First-principles data

a-Si0.78C0.13N0.09 (2.483 g/cc) was studied in r2SCAN+rVV10 (remark: a learned potential made the glass), where its Cahill-Pohl lower limit to the thermal conductivity at 300 K equals 1.2 W/mK, its high-T Cahill-Watson-Pohl minimum thermal conductivity equals 1.5 W/mK, its speed of sound (longitudinal) equals 8.20 km s⁻¹ and its shear wave velocity equals 4.93 km s⁻¹.